CrMnSb2O8 (space group Cmmm) by PET-OMat-S (machine-learned potential) (remark: not the ground state) → cell volume per atom 11.5 Å^3/atom